First-principles data

adsorbate-free monoclinic HfO₂(-111) surface, ordered monolayer of the carboxylic acid C12H22O2 (R-COOH → RCOO* + H*, R = undec-10-enyl, H* on a surface anion), 2.29 × 10¹⁴ molecules/cm², 1 per cell
functional: optB88-vdW on rev-vdW-DF2 geometries
remark: this kind of calculation missed its lab check; such changes were mostly too negative
work function change upon coating (vacuum level shift, no band bending): -1.35 eV

bare (110)-oriented molybdenum surface, ordered monolayer of the carboxylic acid C9H18O2 (R-COOH → RCOO* + ½ H2, R = octyl), 3.58 × 10¹⁴ molecules/cm², 1 per cell
functional: BEEF-vdW on rev-vdW-DF2 geometries
remark: this kind of calculation missed its lab check; such changes were mostly too negative; a carboxylate has bent over, and binds through its carbon too
change in work function after coating (Δφ): -0.77 eV

bare (0001) surface of α-Al₂O₃, ordered monolayer of the phosphonic acid C8H19O3P (R-PO(OH)2 → RPO3H* + H*, R = octyl, H* on a surface anion), 5.11 × 10¹⁴ molecules/cm², 1 per cell
functional: optB88-vdW on rev-vdW-DF2 geometries
remark: this kind of calculation missed its lab check; such changes were mostly too negative; protons moved, so the layer isn't quite the equation's product; includes a rearrangement of the surface
work function change upon coating (vacuum level shift, no band bending): -0.21 eV

bare (100)-oriented copper surface, ordered monolayer of the phosphonic acid C2H7O3P (R-PO(OH)2 → RPO3H* + ½ H2, R = ethyl), 5.26 × 10¹⁴ molecules/cm², 2 per cell
functional: optB88-vdW on rev-vdW-DF2 geometries
remark: this kind of calculation missed its lab check; such changes were mostly too negative; noisy by about 0.05 eV; a proton has passed between the heads, so the equation gives their average form
change in work function after coating (Δφ): -0.85 eV

clean anatase TiO₂(101) surface, ordered monolayer of the thiol C8H18S (R-SH → RS* + H*, R = octyl, H* on a surface anion), 3.45 × 10¹⁴ molecules/cm², 2 per cell
functional: BEEF-vdW on rev-vdW-DF2 geometries
remark: this kind of calculation missed its lab check; such changes were mostly too negative; protons moved, so the layer isn't quite the equation's product
work function change upon coating (vacuum level shift, no band bending): -1.53 eV

bare (110)-oriented tungsten surface, ordered monolayer of the phosphonic acid C10H6F17O3P (R-PO(OH)2 → RPO3H* + ½ H2, R = 1H,1H,2H,2H-perfluorodecyl), 3.54 × 10¹⁴ molecules/cm², 1 per cell
functional: optB88-vdW on rev-vdW-DF2 geometries
remark: this kind of calculation missed its lab check; such changes were mostly too negative; noisy by about 0.05 eV
change in work function after coating (Δφ): -0.11 eV

unmodified TiN (100) surface, ordered monolayer of the phosphonic acid C6H7O3P (R-PO(OH)2 → RPO3H* + ½ H2, R = phenyl), 3.74 × 10¹⁴ molecules/cm², 1 per cell
functional: optB88-vdW on rev-vdW-DF2 geometries
remark: this kind of calculation missed its lab check; such changes were mostly too negative; noisy by about 0.05 eV
change in work function after coating (Δφ): 0.20 eV

bare (110)-oriented tantalum surface, ordered monolayer of the carboxylic acid C9H18O2 (R-COOH → RCOO* + ½ H2, R = octyl), 3.72 × 10¹⁴ molecules/cm², 2 per cell
functional: optB88-vdW on rev-vdW-DF2 geometries
remark: this kind of calculation missed its lab check; such changes were mostly too negative; noisy by about 0.05 eV; a carboxylate has bent over, and binds through its carbon too
change in work function after coating (Δφ): -1.29 eV

bare (0001)-oriented ruthenium surface, ordered monolayer of the alkyne C6H10 (R-C≡CH → RCC* + ½ H2, R = butyl), 3.97 × 10¹⁴ molecules/cm², 1 per cell
functional: rev-vdW-DF2
remark: this kind of calculation missed its lab check; such changes were mostly too negative
change in work function after coating (Δφ): -1.29 eV

adsorbate-free monoclinic WO₃(001) surface, ordered monolayer of the phosphonic acid C11H25O4P (R-PO(OH)2 → RPO3H* + H*, R = 11-hydroxyundecyl, H* on a surface anion), 3.69 × 10¹⁴ molecules/cm², 2 per cell
functional: optB88-vdW on rev-vdW-DF2 geometries
remark: this kind of calculation missed its lab check; such changes were mostly too negative; protons moved, so the layer isn't quite the equation's product
work function change upon coating (vacuum level shift, no band bending): -1.79 eV

α-cristobalite SiO2(101) with 4.9 single silanols per nm², ordered monolayer of the aminosilane C6H17NSi (O-H* + R-SiMe2(NMe2) → O-SiMe2R* + HNMe2, R = ethyl), 2.45 molecules per nm², 2 per cell
functional: BEEF-vdW on rev-vdW-DF2 geometries
remark: this kind of calculation missed its lab check; such changes were mostly too negative
work function change upon coating (vacuum level shift, no band bending): -0.81 eV